harmonic transition-state theory on rev-vdW-DF2 gives the AlH(CH3)2* → AlH(CH3)* + CH3* step on Al-terminated Al3Ti(110) already holding 3.6 N(CH3)2* per nm² (A = 1.4 nm²) (remark: this method missed its lab check on clean surfaces' barriers; the layer rearranges into a higher form than its reference, and a lower one may exist; the saddle has no imaginary mode on a rigid slab) a log10 kb (s⁻¹ per site, unit coverages) at 300 °C of 7.5.
harmonic transition-state theory on rev-vdW-DF2 gives the splitting of an adsorbed H2 molecule into 2 H adatoms on N-precovered Ir(111), N coverage 5.8 nm⁻² (A = 1.03 nm²) (remark: this method missed its lab check on clean surfaces' barriers; the saddle is mainly another motion than the bond's breaking) a log10 kb (s⁻¹ per site, unit coverages) at 300 °C of 7.6 and a decadic logarithm of the reactive sticking coefficient at 300 °C in the absence of blocking by the layer of -0.2.
harmonic transition-state theory on RPBE//rev-vdW-DF2 gives H2* → 2 H* on Me-amd-precovered Ru(10-15) (2.4 Me-amd nm⁻²) (1.69 nm² cell, Me-amd: N,N'-dimethylacetamidinate) a log10 kb (s⁻¹ per site, unit coverages) at 300 °C of 1.6.
harmonic transition-state theory on rev-vdW-DF2 gives the reaction Ni(dmap)2* → Ni(CH3N(CH3)CH2C(CH3)O)(dmap)* + H* on Al-terminated NiAl(100) (dmap: 1-dimethylamino-2-propoxide) (remark: this method missed its lab check on barriers; close to its periodic image, so may depend on the cell's size; the barrier may be too low, as DFT didn't follow the whole path) a log10 kb (s⁻¹ per site, unit coverages) at 300 °C of 3.8.
harmonic transition-state theory on r2SCAN+rVV10//rev-vdW-DF2 predicts that the reaction Mo(PhEt)2* + O* → Mo(cyclo[C(CHCH3)CHCHCHCHCH])(PhEt)* + OH* on Mo(110) (PhEt: ethylbenzene) (remark: the same calculation in rev-vdW-DF2 missed its lab check on barriers; an adsorbate's ring lies on the surface, and has nearly left its metal) has a log10 kb (s⁻¹ per site, unit coverages) at 300 °C of -22.2.
harmonic transition-state theory on RPBE//rev-vdW-DF2 predicts that the reaction SiHI2* → SiI2* + H* on Si-terminated Mo3Si(110) precovered with 4.4 Cl per nm² (1.35 nm² cell) has a log10 kb (s⁻¹ per site, unit coverages) at 300 °C of 12.4.
harmonic transition-state theory on RPBE//rev-vdW-DF2 predicts that the reaction Al(CH3)3* → Al(CH3)2* + CH3* on Al/Sc-terminated Al3Sc(111) precovered with 2.5 Me-amd per nm² (2.03 nm² cell, Me-amd: N,N'-dimethylacetamidinate) (remark: the barrier may be too high, as the path starts above the reactants' lowest state; the surface itself rearranges; the layer rearranges into a higher form than its reference, and a lower one may exist) has a log10 kb (s⁻¹ per site, unit coverages) at 300 °C of 13.1 and a decadic logarithm of the reactive sticking coefficient at 300 °C in the absence of blocking by the layer of -16.5.
harmonic transition-state theory on optB88-vdW//rev-vdW-DF2 gives decomposition of Si3H8* to SiH3SiH2* + SiH3* on C54-structured TiSi2(111) with Si termination and a precoverage of 5.9 I/nm² (A = 1.36 nm²) (remark: the same calculation in rev-vdW-DF2 missed its lab check on clean surfaces' barriers; the layer rearranges into a higher form than its reference, and a lower one may exist; the surface itself rearranges; the layer has a lower arrangement that the search missed) a log10 kb (s⁻¹ per site, unit coverages) at 300 °C of -0.8.
harmonic transition-state theory on rev-vdW-DF2 gives CH3CH(CH2)CH3* dissociation to CH3C(CH2)CH3* + H* over Al-precovered, Al-terminated Al3Ta(110) (17.2 adatoms/nm²) (A = 1.4 nm²) (remark: this method missed its lab check on clean surfaces' barriers) a log10 kb (s⁻¹ per site, unit coverages) at 300 °C of 7.9.
harmonic transition-state theory on r2SCAN+rVV10//rev-vdW-DF2 predicts that the surface dissociation step Al(CH3)2ClF* + * → Al(CH3)2F* + Cl* on Al/Ru-terminated RuAl(110) (remark: the same calculation in rev-vdW-DF2 missed its lab check on barriers; the slab's lower magnetic state isn't used) has a log10 kb (s⁻¹ per site, unit coverages) at 300 °C of 8.1.
harmonic transition-state theory on r2SCAN+rVV10//rev-vdW-DF2 predicts that the reaction Si2H6* → SiH3SiH2* + H* on Si-terminated tetragonal MoSi2(112) precovered with 6.5 Br per nm² (1.24 nm² cell) (remark: the same calculation in rev-vdW-DF2 missed its lab check on clean surfaces' barriers; the surface itself rearranges; the layer rearranges into a higher form than its reference, and a lower one may exist; the layer has a lower arrangement that the search missed) has a log10 kb (s⁻¹ per site, unit coverages) at 300 °C of 3.6.
harmonic transition-state theory on RPBE//rev-vdW-DF2 gives the reaction CpH* → (Cp)* + H* on Al/Cu-terminated θ-CuAl2(101) a log10 kb (s⁻¹ per site, unit coverages) at 300 °C of 6.7 and a log10 of the reactive sticking probability at 300 °C of -8.8.
harmonic transition-state theory on RPBE//rev-vdW-DF2 gives conversion of the ring species cyclo[CH(CH2CH3)CH2CH2CH2CH2]* to cyclo[C(CH2CH3)CH2CH2CH2CH2]* with release of H* onto Co/Si-terminated CoSi2(110) a log10 kb (s⁻¹ per site, unit coverages) at 300 °C of 7.5 and a log10 of the reactive sticking probability at 300 °C of -19.9.
harmonic transition-state theory on r2SCAN+rVV10//rev-vdW-DF2 predicts that the reaction Co(CH3CH(CH2)CH3)(tmeda)Cl* → Co(tmeda)Cl* + CH3CH(CH2)CH3* on Al/Co-terminated CoAl(110) (tmeda: tetramethylethylenediamine) (remark: the same calculation in rev-vdW-DF2 missed its lab check on barriers; the energy of spin polarization is rev-vdW-DF2's; may be too high, as its change with spin is borrowed; no saddle was found on the path; the slab's lower magnetic state isn't used; further bonds break past the saddle) has a log10 kb (s⁻¹ per site, unit coverages) at 300 °C of 5.9.
harmonic transition-state theory on RPBE//rev-vdW-DF2 predicts that the reaction SiF3I* → SiF2I* + F* on Si-terminated Mo5Si3(110) (remark: the saddle is mainly another motion than the bond's breaking) has a log10 kb (s⁻¹ per site, unit coverages) at 300 °C of -1.4 and a log10 of the reactive sticking probability at 300 °C of -17.9.
harmonic transition-state theory on RPBE//rev-vdW-DF2 predicts that CH3CH2I* → C2H5* + I* on Rh(111) with 2.5 Me-amd per nm² (1.57 nm² cell, Me-amd: N,N'-dimethylacetamidinate) has a log10 kb (s⁻¹ per site, unit coverages) at 300 °C of -5.3.